DFT results

MnPt₃O₈ (R3̄m), T = 600 K | r2SCAN+rVV10 | κ-weighted median phonon group velocity for transport along the most conductive direction 2.9 km s⁻¹ | median heat-carrier lifetime in the most thermally conductive direction 17 ps